Computed values

* tetragonal Pd3Ni (#139), (100)-oriented surface, d_slab = 5.7 Å: DFT (PBEsol) magnetic moment 0.5 μB/atom
* tetragonal NpAsS (#129), (100)-oriented surface, d_slab = 5.7 Å: MS1 magnetic moment 1.1 μB/atom
* tetragonal SrCoNiP2 (#119), (100)-oriented surface, d_slab = 3.8 Å: HSEsol magnetic moment 0.2 μB/atom
* triclinic CrAu8Ag2 (#2), (001)-oriented surface, d_slab = 15.1 Å: r2SCAN meta-GGA (remark: not the ground state) magnetic moment 0.4 μB/atom